Formula & Space group & System & Functional & E_vac − EF [eV] \\
\hline
Ni2Ta2GeSi(010) slab & Pmc21 & d_slab = 14.1 Å & GGA-PBEsol & 4.33 \\